Calculated properties

VWS2Se2 [Cm] was studied in r2SCAN+rVV10, where its mean atomic volume equals 19 Å3/atom.

Within r²SCAN, ScSO [Cmce] is found to have a crystal density of 3.660 g/cm^3, a mean NN distance of 2.075 Å, an a of 11.64 Å, a b of 5.399 Å, a cell length c of 5.372 Å and a mean distance d<sub>avg</sub> of the 4 nearest atoms from the Sc site of 2.131 Å.

Within SevenNet-l3i5 (machine-learned potential), Zn2AlNO2 [Cmc21] is found to have a lowest zone-centre optic mode frequency (negative when imaginary) of 109.0 cm-1.

Within MACE-MPA-0 (machine-learned potential), Co4SiGe [Imma] is found to have a mean atomic volume of 12 Å3/atom.

K<sub>2</sub>CdBr<sub>2</sub>Cl<sub>2</sub> [C2/m] (-0.75% equibiaxial strain in (001)) was studied in DFT-LDA, where its mean atomic volume equals 28 Å3/atom.

YAlSbAsO8 [I-4m2] was studied in MACE-MPA-0 (machine-learned potential), where its mean atomic volume equals 13 Å3/atom.

Within LDA+U, AlVO<sub>4</sub> (aluminium orthovanadate) [F-43m] (at 3 GPa) is found to have a calculated electronic band gap of 3.6 eV.

Within PET-OMat-S (machine-learned potential), ordered BaAuAgSn<sub>1.5</sub>Ge<sub>0.5</sub> [C2] is found to have a bulk elastic modulus of 52 GPa.

Within SOGGA, Hf<sub>3</sub>MoC<sub>4</sub> [Cmmm] is found to have a mean density of states in a window of roughly ±0.2 eV centred on E<sub>F</sub> of 0.358 states/eV per atom.

Within r2SCAN+D3(BJ), Bi2OS2 [P4/nmm] (+3% biaxial strain in the (110) plane, other dimensions held) is found to have a lowest zone-centre optic mode frequency (negative when imaginary) of -106.4 cm-1.

HfTi3Si2C6 [P3m1] was studied in optB88-vdW, where its mean atomic volume equals 13 Å3/atom.

ordered Ba<sub>0.5</sub>Sr<sub>0.5</sub>SeO<sub>3</sub> [R-3] was studied in r2SCAN+D3(BJ), where its heat of formation equals -2.0 eV per atom.

Within r2SCAN-L, LaY<sub>2</sub>NC<sub>2</sub> [P-3m1] is found to have a mean atomic volume of 17 Å3/atom.

Within r²SCAN, GaSnSb [P-3m1] (under uniaxial strain of +3% in the [1-100] direction) (remark: without LO-TO splitting) is found to have an ω<sub>max</sub>(Γ) of 243 cm-1.

Within r²SCAN, GaAl<sub>2</sub>N<sub>3</sub> [P4/nmm] is found to have a mean atomic volume of 9 Å3/atom.

In<sub>3</sub>P<sub>2</sub>As [C222] was studied in r2SCANh, where its calculated electronic band gap equals 1.2 eV.

CdPb3S4 [R3m] (at 0.5 GPa) was studied in HSE12, where its mean atomic volume equals 32 Å3/atom.

BaAl<sub>2</sub>S<sub>4</sub> (barium aluminum sulfide) [I422] was studied in GGA-PBEsol, where its static dielectric constant equals 9.

Within r²SCAN, BaTiF6 [R-3m] (remark: without LO-TO splitting) is found to have an ω<sub>max</sub>(Γ) of 618 cm-1.

Within r²SCAN, Ti<sub>3</sub>ZnCu<sub>2</sub>Ga<sub>6</sub> [C2/m] is found to have a heat of formation of -0.4 eV per atom.

Na<sub>2</sub>Rh [Fm-3m] (at 3 GPa) was studied in r2SCAN+SOC, where its mean density of states in a window of roughly ±0.2 eV centred on E<sub>F</sub> equals 1.302 states/eV per atom and its max. atomic spin moment m<sub>s</sub> equals 0.038 μ_B.

Within PET-OMAD-S (machine-learned potential), MgLaCu2 [Fm-3m] (+3.6% biaxial strain in the (111) plane) is found to have a mean atomic volume of 21 Å3/atom.

Within SOGGA, CaIn<sub>2</sub>S<sub>4</sub> (calcium indium sulfide) [Fd-3m] is found to have a calculated electronic band gap of 1.7 eV. Experiment gives it an optical gap of 2.03 eV (powder, direct, hydrothermal microspheres, UV-Vis DRS Tauc plot).

NaLiTe [P4<sub>2</sub>/mmc] was studied in GGA-PBEsol, where its heat of formation equals -0.9 eV per atom.

MgZrRhCu [F-43m] was studied in DFT-LDA, where its mean density of states in a window of roughly ±0.2 eV centred on E<sub>F</sub> equals 0.716 states/eV per atom, its avg. Fermi velocity v<sub>F</sub> equals 4.590 10⁵ m/s, its G<sub>H</sub> equals 43.63 GPa, its Young's modulus (Voigt–Reuss–Hill average) equals 118.9 GPa, its second-order elastic constant C<sub>11</sub> equals 179.6 GPa and its second-order elastic constant C<sub>12</sub> equals 127.0 GPa.

TaIrSi2 [Pmc21] was studied in r²SCAN, where its heat of formation equals -0.3 eV per atom.

Y<sub>2</sub>AgCu<sub>3</sub> [P4mm] was studied in mBEEF, where its mean density of states in a window of roughly ±0.2 eV centred on E<sub>F</sub> equals 0.383 states/eV per atom.

Zn<sub>4</sub>GaSn [Pmmm] was studied in GGA-PBEsol, where its heat of formation equals 0.1 eV per atom.

Ba<sub>3</sub>Sc<sub>2</sub>WO<sub>9</sub> [P-3m1] was studied in HSE, where its calculated electronic band gap equals 3.9 eV.

Within GGA-PBEsol, ordered BaHf<sub>0.75</sub>Zr<sub>0.25</sub>O<sub>3</sub> [P4/mmm] (remark: without LO-TO splitting) is found to have an ω<sub>max</sub>(Γ) of 735 cm-1.

Mg<sub>6</sub>SnAl [P4/mmm] was studied in GGA-PBEsol (remark: without LO-TO splitting), where its ω<sub>max</sub>(Γ) equals 257 cm-1.

Within HSE, cinnabar-type CdTe [P3121] is found to have a calculated electronic band gap of 0.9 eV. In experiments on CdTe (cubic, F-43m), the band gap is 1.45 eV.